Computed values

According to r2SCAN, NiCu3 (Cmmm) (at 3 GPa) has an average DOS within approximately ±0.2 eV of the Fermi level of 0.475 states/eV per atom and an average Fermi velocity of 5.854 10⁵ m/s.
At the PBE level, α′-FeCo shows an average DOS within approximately ±0.2 eV of the Fermi level of 0.723 states/eV per atom, an average Fermi velocity of 3.820 10⁵ m/s, a spin polarization near the Fermi level of -56.58 % and a maximum spin magnetic moment on a single atom of 2.781 Bohr magnetons. In experiments on it, the ordered moment is 2.9 μB (for Fe, ordered alloy, neutron diffraction and magnetometer).
At the PBEsol level, LiNbSO (Pmm2) (-0.8% uniaxial strain along [100]) shows an average DOS within approximately ±0.2 eV of the Fermi level of 0.308 states/eV per atom and an average Fermi velocity of 2.895 10⁵ m/s.
According to vdW-DF-cx, a 2D sheet of ordered SnS₁.₂₅Te₀.₅Se₀.₂₅ has an average DOS within approximately ±0.2 eV of the Fermi level of 0.170 states/eV per atom.
At the PBE level, Ru2Br3I3 (Amm2) (-0.8% biaxial strain in the (100) plane) shows an average DOS within approximately ±0.2 eV of the Fermi level of 0.777 states/eV per atom.
According to optB88-vdW, Si7C (P-43m) has an average DOS within approximately ±0.2 eV of the Fermi level of 0.037 states/eV per atom.
According to PBE, a 2D sheet of TiTaS₂Te₂ (on the lattice of HfTaS2Te2) has an average DOS within approximately ±0.2 eV of the Fermi level of 0.631 states/eV per atom.
According to PBEsol, CaTaO₃ (Pm-3m, #221) (-0.75% uniaxial strain along [110]) has an average DOS within approximately ±0.2 eV of the Fermi level of 0.226 states/eV per atom, a ΔE vs. the undeformed cell of 0.214 meV atom⁻¹ and an axial stress under uniaxial loading (tensile positive) of -0.639 GPa.